Within r2SCAN+rVV10, HfCl4 adsorbed on a full inhibitor layer of butyltrihydroxysilane (bound by Si(nBu)(OH)3 → SiC4H11O3* + ½ H2; 5.4 per nm²), less one molecule per cell, on W (110), bare (A = 1.48 nm² per cell) (remark: not checked against measurements; the reference layer relaxed to a lower form) is found to have an adsorption energy of the intact molecule, negative when bound of -0.40 eV.

Pca2₁ HfO₂ ((111) film, biaxial in-plane strain of -2%) was studied in r2SCAN+rVV10, where its effective coordination of Hf atoms equals 6.8, its mean bond length around Hf equals 2.117 Å, its effective coordination of O atoms equals 3.4 and its mean bond length around O equals 2.116 Å.